Task: estimate the TASK on r2SCAN geometries result for AlN:Sn (P6₃mc) with [Sn] = 6.7×10²⁰ cm⁻³ (1.39% of Al sites) (regularly spaced neutral dopants, constrained to the pristine r2SCAN cell, no SO coupling) (remark: not checked against measurements; one dopant per cell can't show mixed charge states).
Answer: no. of free carriers per dopant (host conduction or valence band) 0.00

Q: What does r2SCAN on r2SCAN+rVV10 geometries give for Te-site-doped 2H-MoTe2 (P63/mmc) with an atomic ratio Se/(Te + Se) of 1% (2.6×10²⁰ cm⁻³) (layered bulk, neutral dopants in a periodic supercell, undoped r2SCAN+rVV10 lattice parameters, without SOC) (remark: not checked against measurements)?
A: The no. of free carriers per dopant (host conduction or valence band) is 0.00.

Task: estimate the r2SCAN result for orthorhombic Pmc2₁ MgZnO2 with Ge at 2.6×10²¹ cm⁻³ on 12.5% of Zn sites (ordered alloy host, neutral dopants in a periodic supercell, lattice fixed at undoped r2SCAN values, C_s site, without spin-orbit coupling) (remark: not checked against measurements; the host is distorted throughout the cell; another form is close in energy, and other methods may prefer it; one dopant per cell can't show mixed charge states).
Answer: no. of free carriers per dopant (host conduction or valence band) 0.00

Q: What does HSE06 on r2SCAN geometries give for cubic In2O3 (space group Ia-3) in which Se replaces 2.08% of the O atoms (9.5×10²⁰ cm⁻³) (regularly spaced neutral dopants, constrained to the pristine r2SCAN cell, no SO coupling) (remark: not checked against measurements)?
A: The no. of free carriers per dopant (host conduction or valence band) is 0.00 and the calculated E_C − E_V of the undoped host is 2.587 eV.

Task: estimate the HSE06 on r2SCAN geometries result for cubic SrTiO3 (Pm-3m) doped with Hf on 6.25% of the Ti sites (1.0×10²¹ cm⁻³) (regularly spaced neutral dopants, constrained to the pristine r2SCAN cell, no SO coupling) (remark: not checked against measurements; forms that distort the whole host were lower).
Answer: no. of free carriers per dopant (host conduction or valence band) 0.00 and calculated energy gap between the highest occupied and lowest unoccupied bands of the doped cell on the k-point mesh 3.376 eV

Q: What does LAK on r2SCAN geometries give for the P63mc phase of GaN incorporating 1.2×10²¹ Sc atoms per cm³ in place of 2.78% of its Ga atoms (regularly spaced neutral dopants, constrained to the pristine r2SCAN cell, no SO coupling) (remark: not checked against measurements)?
A: The no. of free carriers per dopant (host conduction or valence band) is 0.00.

Q: What does TASK on r2SCAN geometries give for monoclinic β-Ga2O3 (C2/m) with 8.33% of the Ga atoms replaced by V (3.2×10²¹ cm⁻³) (periodic supercell, dopant charge state q = 0, site next to 6 O, undoped r2SCAN cell parameters, SOC not included) (remark: not checked against measurements; one dopant per cell can't show mixed charge states)?
A: The no. of free carriers per dopant (host conduction or valence band) is 0.00.

Q: What does TASK on r2SCAN geometries give for InGaZnO4 (space group R3m) with 6.25% Sb substitution on the Ga sublattice (7.7×10²⁰ cm⁻³) (Ga and Zn separated into different layers, periodic neutral dopants, undoped r2SCAN lattice parameters, site sym. 3m, w/o SOC) (remark: not checked against measurements; another form is close in energy, and other methods may prefer it; one dopant per cell can't show mixed charge states)?
A: The no. of free carriers per dopant (host conduction or valence band) is 0.00.

Q: What does HSE06 on r2SCAN geometries give for In2O3:S (Ia-3, 4.17% of O sites, [S] = 1.9×10²¹ cm⁻³) (regularly spaced neutral dopants, constrained to the pristine r2SCAN cell, no SO coupling) (remark: not checked against measurements)?
A: The no. of free carriers per dopant (host conduction or valence band) is 0.00 and the calculated E_C − E_V of the undoped host is 2.587 eV.

Task: estimate the LAK on r2SCAN geometries result for a 3C-SiC crystal (F-43m) with 1.5×10²¹ lead atoms per cubic centimeter incorporated on 3.12% of its silicon sites (regularly spaced neutral dopants, constrained to the pristine r2SCAN cell, no SO coupling) (remark: not checked against measurements).
Answer: no. of free carriers per dopant (host conduction or valence band) 0.00

Task: estimate the TASK on r2SCAN geometries result for the P63mc phase of ZnO incorporating 1.2×10²¹ Pb atoms per cm³ in place of 2.78% of its Zn atoms (regularly spaced neutral dopants, constrained to the pristine r2SCAN cell, no SO coupling) (remark: not checked against measurements; one dopant per cell can't show mixed charge states).
Answer: no. of free carriers per dopant (host conduction or valence band) 0.00

Q: What does TASK on r2SCAN geometries give for the P63mc phase of GaN incorporating 2.7×10²¹ Al atoms per cm³ in place of 6.25% of its Ga atoms (regularly spaced neutral dopants, constrained to the pristine r2SCAN cell, no SO coupling) (remark: not checked against measurements)?
A: The no. of free carriers per dopant (host conduction or valence band) is 0.00.

Q: What does TASK on r2SCAN geometries give for cubic BN (F-43m) doped with C on 3.12% of the B sites (2.7×10²¹ cm⁻³) (neutral dopants in a periodic supercell, lattice constants fixed at the undoped r2SCAN values, 3m site symmetry, without SOC) (remark: not checked against measurements; one dopant per cell can't show mixed charge states)?
A: The no. of free carriers per dopant (host conduction or valence band) is 0.00.

Q: What does TASK on r2SCAN geometries give for GaP (F-43m) with Sc on 3.12% of the Ga sites (7.7×10²⁰ cm⁻³) (periodic array of neutral dopants, at the undoped r2SCAN lattice, no spin-orbit coupling) (remark: not checked against measurements)?
A: The no. of free carriers per dopant (host conduction or valence band) is 0.00.

Q: What does TASK on r2SCAN geometries give for GaAs (F-43m) with P on 1.56% of the As sites (3.4×10²⁰ cm⁻³) (periodic array of neutral dopants, at the undoped r2SCAN lattice, no spin-orbit coupling) (remark: not checked against measurements)?
A: The no. of free carriers per dopant (host conduction or valence band) is 0.00.

Task: estimate the LAK on r2SCAN+rVV10 geometries result for 2H-MoTe2:O (P63/mmc, 6.25% Te-site substitution, [O] = 1.6×10²¹ cm⁻³) (layered bulk, neutral dopants in a periodic supercell, undoped r2SCAN+rVV10 lattice parameters, without SOC) (remark: not checked against measurements).
Answer: no. of free carriers per dopant (host conduction or valence band) 0.00

Task: estimate the HSE06 on r2SCAN+rVV10 geometries result for 2H-WSe2 (P63/mmc) with F on 6.25% of the Se sites (2.0×10²¹ cm⁻³) (bulk layered crystal, periodic array of neutral dopants, at the undoped r2SCAN+rVV10 lattice, site symmetry m, no spin-orbit coupling) (remark: not checked against measurements; another form is close in energy, and other methods may prefer it; one dopant per cell can't show mixed charge states).
Answer: no. of free carriers per dopant (host conduction or valence band) 0.00

Q: What does TASK on r2SCAN geometries give for Ge-doped InAlP2 (P-4m2, 3.12% of Al sites substituted, 3.4×10²⁰ cm⁻³) (neutral dopants arranged periodically in an ordered alloy, fixed undoped r2SCAN cell, without spin-orbit interaction) (remark: not checked against measurements; one dopant per cell can't show mixed charge states)?
A: The no. of free carriers per dopant (host conduction or valence band) is 0.00.

Task: estimate the LAK on r2SCAN+rVV10 geometries result for Mo-site-doped 2H-MoSe2 (P63/mmc) with an atomic ratio Mn/(Mo + Mn) of 4.17% (6.7×10²⁰ cm⁻³) (bulk, supercell with neutral dopants, fixed undoped r2SCAN+rVV10 lattice, Wyckoff site symmetry mm2, spin-orbit coupling omitted) (remark: not checked against measurements; another form is close in energy, and other methods may prefer it; one dopant per cell can't show mixed charge states).
Answer: no. of free carriers per dopant (host conduction or valence band) 0.00

Task: estimate the LAK on r2SCAN+rVV10 geometries result for Mo-site-doped 2H-MoTe2 (P63/mmc) with an atomic ratio Os/(Mo + Os) of 4.17% (5.4×10²⁰ cm⁻³) (bulk, supercell with neutral dopants, fixed undoped r2SCAN+rVV10 lattice, Wyckoff site symmetry mm2, spin-orbit coupling omitted) (remark: not checked against measurements; one dopant per cell can't show mixed charge states).
Answer: no. of free carriers per dopant (host conduction or valence band) 0.00

Task: estimate the LAK on r2SCAN geometries result for cubic In2O3 (space group Ia-3) in which Tl replaces 1.56% of the In atoms (4.8×10²⁰ cm⁻³) (periodically repeated neutral dopants, site with 6 O neighbors and point symmetry 2, r2SCAN lattice constants of the pristine host, no SOC) (remark: not checked against measurements; another form is close in energy, and other methods may prefer it).
Answer: no. of free carriers per dopant (host conduction or valence band) 0.00

Q: What does r2SCAN give for cubic BN (F-43m) with C on 1.56% of the B sites (1.3×10²¹ cm⁻³) (periodic array of neutral dopants, at the undoped r2SCAN lattice, site symmetry 3m, no spin-orbit coupling) (remark: not checked against measurements; one dopant per cell can't show mixed charge states)?
A: The no. of free carriers per dopant (host conduction or valence band) is 0.00.

Task: estimate the LAK on r2SCAN geometries result for Ge-doped InAlP2 (P-4m2, 6.25% of In sites substituted, 6.8×10²⁰ cm⁻³) (neutral dopants arranged periodically in an ordered alloy, fixed undoped r2SCAN cell, without spin-orbit interaction) (remark: not checked against measurements; one dopant per cell can't show mixed charge states).
Answer: no. of free carriers per dopant (host conduction or valence band) 0.00

Q: What does r2SCAN give for the P63mc phase of AlN incorporating 1.3×10²¹ Sb atoms per cm³ in place of 2.78% of its N atoms (regularly spaced neutral dopants, constrained to the pristine r2SCAN cell, no SO coupling) (remark: not checked against measurements)?
A: The no. of free carriers per dopant (host conduction or valence band) is 0.00.